DFT results

[DD-RSH-CAM] rhombohedral Ca2AuO2Br (R-3m), (0001) biaxial strain, ε = -3%: computed band gap = 4.85 eV
[mBEEF] hexagonal LaSiGe (P6/mmm): computed band gap = 0.00 eV
[HSE03+SOC] hexagonal SrPdSb (P63/mmc): computed band gap = 0.00 eV
[BEEF-vdW] monoclinic Co3Ag2Al (C2/m): computed band gap = 0.00 eV
[DFT-r2SCAN] orthorhombic InGa2AlSb4 (Amm2), (100) biaxial strain, ε = -3%: computed band gap = 0.36 eV
[DFT-HSE06] trigonal NaLiTa2S4 (P-3m1), -1.5% equibiaxial strain in (0001), other strain components zero: computed band gap = 1.09 eV
[DFT-r2SCAN] rhombohedral Zr3TiFe2Al6 (R3m) (remark: doubtful): computed band gap = 0.00 eV
[AM05] monoclinic KBr2 (C2/m): computed band gap = 2.05 eV
[evGW0@r2SCAN] rhombohedral boron monoselenide (BSe) (R-3m) (remark: doubtful: the cell may not be fully relaxed): computed band gap = 2.95 eV
[DFT-HSE06] tetragonal AgCuAl2Te4 (I-4), +3% equibiaxial strain in (100), other strain components zero: computed band gap = 1.79 eV
[DFT-r2SCAN] B2 VRu, (111) biaxial strain, ε = -3%: computed band gap = 0.00 eV [experiment: unstrained VRu (CsCl type, Pm-3m): band gap = 0 eV (a metal, no gap)]
[revM06] rhombohedral MgTiN2 (R-3m), (0001) biaxial strain, ε = +1%: computed band gap = 3.10 eV